DFT results

gallium monosulfide, freestanding sheet, uniaxial strain ε<sub>yy</sub> = +0.75%, y in-plane and ⊥ shortest lattice vector | DFT-PBE | computed minimum direct band gap 2.817 eV
lead monotelluride, freestanding sheet | HSE06@PBE | computed energy gap 1.52 eV